First-principles data

Q: What does r2SCAN0 give for Pb5Ge3O11 (#143)?
A: The computed band gap is 4.52 eV.
In experiments on Pb5Ge3O11 (P3), the band gap is 3.2 eV (single crystal, approximate).

Q: What does r2SCANh give for CaZn2P2 (P-3m1) (on the r2SCAN structure)?
A: The computed band gap is 1.60 eV.